Calculated properties

r²SCAN predicts that Sc2GaN3 [Immm] (lattice fixed to that of Sc2AlN3) has a computed E_g of 1.21 eV.
HSE predicts that LaTaNbAu2 [I-4m2] has an E_form of -0.08 eV per atom.
SevenNet-l3i5 (machine-learned potential) predicts that HfSiO4 [I41/amd] (ε_[001] = +0.5%, uniaxial) has a ΔE vs. the undeformed cell of 0.301 meV atom⁻¹ and a uniaxial normal stress (compression negative) of 1.776 GPa.
HSEsol+SOC gives Zn3Al [Pm-3m] a V/N of 15.1 Å³ per atom.
GFN1-xTB (tight binding) predicts that In3Al2P5 [I-4m2] (remark: without LO-TO splitting) has a top zone-centre optical mode of 376 cm-1.
r²SCAN predicts that WMoAl2 [Pm] has a ρ of 9.162 g/cc, a ⟨d_NN⟩ of 2.644 angstrom, a lattice parameter a of 2.728 angstrom, a lattice parameter b of 4.464 angstrom, a lattice parameter c of 5.004 angstrom and an angle between the a and c axes of the conventional cell of 96.98 degrees.
r2SCAN+D3(BJ) predicts that CdAgPO4 [I-4] has an electron band mass of 0.42 mₑ.
DFT-LDA gives Be2Ta [P6/mmm] an E_form of -0.18 eV per atom.
DFT-LDA predicts that Li2PbGeS3Se [Cm] ((010) biaxial strain, ε = +2%) has a V/N of 21.0 Å³ per atom.
DD-r2SCANH gives Al2Ga2GeO8 [C2/m] a computed E_g of 6.85 eV.
r²SCAN predicts that CsLiPbF6 [P312] (remark: doubtful: two programs disagree under PBEsol) has a directionally averaged hole effective mass (harmonic mean) of 3.110 mₑ.
HSE gives BeZnS2 [P-4m2] (remark: doubtful: it includes the strain energy of another functional's geometry) an energy relative to the composition-weighted average of ZnS and BeS in their F-43m forms of 39.06 meV atom⁻¹.